crystal  symmetry  method  calculated band gap with SOC [eV]
Pd8PtZn2 intermetallic  C2/m, No. 12  r2SCAN  0.00